DFT results

Task: estimate the DFT-r2SCAN result for Sc segregated to the Σ3 (112)[1-10] coherent twin STGB in body-centred cubic Mo (substitutional solute on the Mo site, 8.22 atoms nm⁻²) (remark: the solute's site lies off the boundary plane; the solute changed the boundary's structure).
Answer: minimum Sc-Sc distance 2.73 angstrom, minimum Sc-Mo internuclear distance 2.79 angstrom, Bader charge on the scandium solute 1.31 e and GB expansion along the plane normal, referenced to the clean GB 0.20 angstrom